Calculated properties

MACE-MPA-0 (machine-learned potential) gives tetragonal Zn3SSe2 (I-4m2, no. 119) (-3% uniaxial strain parallel to [001]) a ΔE vs. the undeformed cell of 2.744 meV/atom and a uniaxial tensile stress (negative in compression) of -1.249 GPa. PET-OMat-S (machine-learned potential) predicts that AuAg2CuIn12 (Pmm2) (-1.6% biaxial strain in the (100) plane) has a ΔE vs. the undeformed cell of 1.201 meV/atom and a mean in-plane stress σ_∥ (positive = tensile) of -0.491 GPa. PET-OMat-S (machine-learned potential) gives trigonal ordered Ge0.75Si0.25 (P3m1, no. 156) (-1.5% isotropic strain within the (0001) plane) a ΔE vs. the undeformed cell of 5.348 meV/atom and a mean in-plane stress σ_∥ (positive = tensile) of -2.569 GPa. MACE-MPA-0 (machine-learned potential) predicts that trigonal Ga2AlPAs2 (P3m1, no. 156) (-0.5% isotropic strain within the (0001) plane) has a ΔE vs. the undeformed cell of 0.580 meV/atom and a mean in-plane stress σ_∥ (positive = tensile) of -0.828 GPa. SevenNet-0+D3(BJ) (machine-learned potential) gives monoclinic HfTi2VO8 (hafnium titanium vanadium oxide) (Cm, no. 8) (-3% isotropic strain within the (001) plane) a ΔE vs. the undeformed cell of 19.43 meV/atom and a mean in-plane stress σ_∥ (positive = tensile) of -8.206 GPa. PET-OMat-S (machine-learned potential) predicts that monoclinic potassium trifluorochromate(II) (-2.4% isotropic strain within the (001) plane) has a ΔE vs. the undeformed cell of 6.271 meV/atom and a mean in-plane stress σ_∥ (positive = tensile) of -2.797 GPa. PBE+D4 predicts that hexagonal GaBNP (P-6m2, no. 187) (+2.4% isotropic strain within the (0001) plane) has a ΔE vs. the undeformed cell of 28.92 meV/atom and a mean in-plane stress σ_∥ (positive = tensile) of 12.45 GPa. MACE-MPA-0 (machine-learned potential) gives tetragonal SrAuMnAs2 (strontium gold manganese arsenide) (I-4m2, no. 119) (+3.6% shear deformation between [001] and [100]) a ΔE vs. the undeformed cell of 1.021 meV/atom and a shearing stress (τ) of 0.416 GPa. MACE-MPA-0 (machine-learned potential) gives cubic SrCaHfAlO6 (F-43m, no. 216) (-3% isotropic strain within the (001) plane) a ΔE vs. the undeformed cell of 22.06 meV/atom and a mean in-plane stress σ_∥ (positive = tensile) of -10.09 GPa. DFT-PBEsol gives Sc2Ge2Se2S3 (P3m1) (+1% biaxial strain in the (0001) plane, other dimensions held) (remark: doubtful: it includes the strain energy of another functional's geometry) a ΔE vs. the undeformed cell of 10.97 meV/atom. DFT-PBE predicts that tetragonal RbBa4Sb3O (I4/mcm, no. 140) (-2% isotropic strain within the (001) plane) has a ΔE vs. the undeformed cell of 5.149 meV/atom and a mean in-plane stress σ_∥ (positive = tensile) of -1.086 GPa. GFN1-xTB (tight binding) gives tetragonal ordered Ge0.75Sn0.25 (P-4m2, no. 115) (+1% isotropic strain within the (100) plane) a ΔE vs. the undeformed cell of 1.776 meV/atom and a mean in-plane stress σ_∥ (positive = tensile) of 1.046 GPa.